First-principles data

Na2Mg2PSb (P4mm); evGW0@PBEsol; computed band-gap energy 1.7 eV
tetragonal GeIn$_{2}$S (No. 122); HSE06; computed band-gap energy 0.6 eV
w-BN (No. 186); LDA; computed band-gap energy 4.9 eV; vs experiment: BN (phase not stated): band gap = 6.4 eV (300 K, indirect)
orthorhombic AuSiSrZn$_{2}$ (No. 42); HSE12+SOC; computed band-gap energy 0.0 eV